Calculated properties

With r²SCAN, we obtain for EuAu2Ge2 (I4/mmm) a theoretical Eg of 0.00 eV.